r2SCAN meta-GGA run on Cu₂Al₃ in #164, N at a vacancy of Cu near Cu on Al's site, one Al(2d) atom replaced finished: Δr(N, nearest ideal Cu site) = 1.22 Å